Simulation summary

According to a mean-field microkinetic model on optB88-vdW//rev-vdW-DF2 (worse than guessing on published processes), thermal ALD of W on W(110) from WO2Cl2, then O2, then H2 (doses: 10 Pa for 2 s then 100 Pa for 10 s then 100 Pa for 10 s, with 5 s purges) (remark: this model missed its lab check; saturation is unsure, as dense layers rebuild the surface; no growth of W, with solid W17O47 favoured; that may be false, as this functional puts deposition too far uphill) has a net number of W atoms deposited per unit area per cycle at 100 °C of 0.00 atoms/nm², a net number of W atoms deposited per unit area per cycle at 200 °C of 0.00 atoms/nm², a net number of W atoms deposited per unit area per cycle at 300 °C of 0.00 atoms/nm² and a net number of W atoms deposited per unit area per cycle at 400 °C of 0.00 atoms/nm².